DFT results

compound  space group  method  average interband contribution to Im(ε) in the 800–2500 nm range
La2Pd5Au12  R-3m  r²SCAN  32
Ge1 Si1 Ta1  P3_212  r²SCAN  20
Zr5Ti4Ir4  I4/m  r²SCAN  47
Pd1 Pt2 Sn3 Y3  P-62m  r²SCAN  23
Ni2 Sn3  P6_3/mmc  r²SCAN  28
Au3 Mg2 Zn1  P4/mmm  r²SCAN  35
Ca1 La3 Pt3  R-3  r²SCAN  34
Nb1 Rh1 Te5  Cmcm  r2SCAN+rVV10  20
TlMn3S6  P-3m1  r2SCAN+rVV10  15
Ge1 Ni3 Si2 Ti3  P-62m  r²SCAN  32
As3 La2 Rh4 Y1  P-4m2  r²SCAN  23
Sr3CaSn12  P4/mmm  r²SCAN  87
Ba10 Ge7 O3  P-6m2  r²SCAN  12
Cu4 Sn2 Zr3  P-62m  r²SCAN  28
Ag2 Ba3 Pd4  C2/m  r²SCAN  20
TiMoSi  Pnma  r²SCAN  36
Cu4 Pd2 Sr3  C2/m  r²SCAN  11
Pt1 Sb2 Sr2  C2/m  r2SCAN+rVV10  13
Ca2 Ni1 P2  C2/m  r²SCAN  9.6
Rh2 Ti1 Zn1  P4/mmm  r²SCAN  34
Mg2RhSi2  P4/mbm  r²SCAN  8.4
Cu3 Pt2  C2/m  r²SCAN  41
YNiAl4Ge2  R-3m  r²SCAN  19
Ga1 Pt2 Sc1  P6_3/mmc  r²SCAN  33
Ta3Pd2  I4/mmm  r²SCAN  34
Y4Ru3Pt  P4/mmm  r²SCAN  33
LaYPd2  Amm2  r²SCAN  28
Ag1 N2 Zr4  Cmcm  r²SCAN  35
B2 ZrPt  -  r²SCAN  29
LaYRh2Ge4  Immm  r²SCAN  29
Ba1 Cl8 Cs4 K3  R-3m  r2SCAN+rVV10  0.10
Sc3 Se2 Si1  Immm  r²SCAN  4.7